DFT results

Q: What does DFT (r2SCAN) give for Co5 H3 (space group C2/m)?
A: The volume is 7.3 Å³ per atom.

Q: What does DFT (r2SCAN) give for La2 O13 Th5 (space group R-3m)?
A: The volume is 15.1 Å³ per atom.

Task: estimate the r²SCAN+U result for Co1 O6 Pa2 (space group Pbcn).
Answer: volume 12.5 Å³ per atom

Q: What does DFT-PBE give for Mn3Fe9B2P4 (space group P-62m)?
A: The volume is 10.7 Å³ per atom.